First-principles data

Q: What does HSE06 give for NaCsS in P4/nmm, tetragonal?
A: The calculated band gap is 3.4 eV.

Q: What does PBEsol give for face-centered cubic Ir (remark: doubtful)?
A: The density of states within about 0.4 eV of the Fermi level is 1.000 states/eV per atom.

Task: estimate the PET-OMat-S (machine-learned potential) result for CdSnSeS in R3m, rhombohedral (periodic 1/1 multilayer).
Answer: formation energy -0.5 eV/atom

Task: estimate the PBE+D3(BJ) result for a 2D form of TaSe2 (2L, θ = 180°, Se atop Ta).
Answer: lattice constant a 3.431 Å, mean distance to the nearest neighbour 2.598 Å, height between the outermost atoms 9.732 Å and spacing of the two layers' centres 6.363 Å

Q: What does HSE06 give for a 2D form of ZrS2 (bilayer, one layer rotated by 180°, S directly above S)?
A: The calculated band gap is 1.7 eV.

Task: estimate the r²SCAN result for Nb5TaC3N3 in P-62m, hexagonal (periodic 2/2 multilayer).
Answer: density of states within about 0.4 eV of the Fermi level 0.369 states/eV per atom

Q: What does PET-OMat-S (machine-learned potential) give for InAlGa2N2As2 in P3m1, trigonal (periodic 1/1 multilayer)?
A: The elastic constant C44 is 31.70 GPa.

Q: What does r²SCAN give for SnMgSiGeN4 in Pm (2 + 2 superlattice)?
A: The mean distance from Ge to its 4 nearest neighbours is 1.856 Å and the mean distance from Si to its 4 nearest neighbours is 1.750 Å.

Q: What does PBE+D3(BJ) give for a sheet of VS2 (two layers, turned 180°, S over S)?
A: The work function is 5.9 eV.

Task: estimate the LDA result for a sheet of InTe.
Answer: electron affinity 4.0 eV

Q: What does PBE give for Zn4S2TeSe in P-4m2, tetragonal (periodic 1/1 multilayer)?
A: The bulk modulus is 58 GPa.

Q: What does LDA give for a 2D form of BiAsSe2Te (2L, θ = 180°, Te atop Bi)?
A: The binding energy of the two layers is 0.266 J/m².

Task: estimate the r²SCAN result for a 2D form of MoSSe (two stacked monolayers, same orientation, sulfur over hollow sites) (remark: doubtful).
Answer: electron affinity 3.7 eV

Task: estimate the HSE06@PBE result for a 2D form of GeSe (double layer, 180° relative rotation, Ge facing a hollow of the other layer).
Answer: calculated smallest direct gap 2.284 eV

Task: estimate the PET-OMAD-S (machine-learned potential) result for BaSrAl8 in P4/nmm (2 + 2 superlattice).
Answer: bulk modulus 51 GPa

Task: estimate the PBEsol result for Cd4AsPCl2 in Pm (1 + 1 superlattice).
Answer: formation energy -0.3 eV/atom

Q: What does HSE06@PBE give for a 2D form of MoTe2 (double layer, 180° relative rotation, Te facing a hollow of the other layer) (remark: doubtful: the step to a band edge, which was taken from another method's bands, may not hold here)?
A: The calculated smallest direct gap is 1.604 eV.

Q: What does r²SCAN give for TiZrSr2O6 in P4/mmm, tetragonal (periodic 2/2 multilayer)?
A: The mean electron effective mass is 0.71 m_e.

Q: What does SevenNet-0 (machine-learned potential) give for W2ZrHfN4 in P-3m1, trigonal (periodic 1/1 multilayer)?
A: The volume is 11 Å³/atom.

Q: What does rev-vdW-DF2 give for a 2D form of WTe2 (double layer, 180° relative rotation, Te facing a hollow of the other layer)?
A: The electron affinity is 3.9 eV.

Task: estimate the PBE result for fcc Cu.
Answer: lattice constant a 3.635 Å, density 8.791 g/cm³, mean distance to the nearest neighbour 2.570 Å and mean distance from Cu to its 12 nearest neighbours 2.570 Å
In the lab, it shows a = 3.61 Å (fcc, 298 K) and a density of 8.96 g/cm³ (cubic, 298 K).

Q: What does PBEsol give for Ni2PdCoGe2Si2 in Pm, monoclinic (periodic 1/1 multilayer)?
A: The formation energy is -0.5 eV/atom.

Task: estimate the SCAN result for Cd4S2TeSe in P-4m2, tetragonal (periodic 1/1 multilayer) (remark: doubtful: it includes the strain energy of another functional's geometry).
Answer: formation energy -0.7 eV/atom

Q: What does MACE-MPA-0 (machine-learned potential) give for Zn2Mn6CN in P4/mmm, tetragonal?
A: The formation energy is -0.2 eV/atom.

Q: What does PBEsol give for wurtzite GaSb?
A: The lattice constant a is 4.308 Å, the lattice constant c is 7.095 Å, the density is 5.577 g/cm³, the mean distance to the nearest neighbour is 2.643 Å and the mean distance from Ga to its 4 nearest neighbours is 2.646 Å.
In experiments on GaSb (F-43m), the density is 5.6137 g/cm³ (single crystal, 298 K).

Q: What does PBEsol give for AlPtCoNb in Pmmm, orthorhombic?
A: The volume is 14 Å³/atom.

Q: What does MACE-MPA-0 (machine-learned potential) give for Sn4SSe2Te in Pmmm?
A: The formation energy is -0.4 eV/atom.

Task: estimate the rev-vdW-DF2 result for a 2D form of GeSc2Se2Te2 (bilayer, parallel stacking, Se over Ge) (remark: doubtful).
Answer: work function 5.4 eV

Task: estimate the HSE06@PBE result for a sheet of GaTe (two layers, turned 180°, Te over Te).
Answer: electron affinity 3.6 eV

Q: What does PBE+D3(BJ) give for a 2D form of Bi2Se2Te (bilayer, parallel stacking, Se over Se)?
A: The lattice constant a is 4.194 Å, the mean distance to the nearest neighbour is 2.939 Å, the height between the outermost atoms is 18.14 Å and the spacing of the two layers' centres is 10.82 Å.

Q: What does LAK give for a 2D form of WSSe (2L, θ = 180°, S atop W) (remark: doubtful)?
A: The ionization energy is 4.3 eV.

Q: What does PW91 give for Ni6MoNb in Pmm2, orthorhombic (periodic 1/1 multilayer)?
A: The formation energy is -0.2 eV/atom.